First-principles data

Q: What does B3LYP give for TlNi15AlSi7O32 [Cm] (remark: the magnetic order is undecided)?
A: The magnetic moment is 0.0 μB per atom.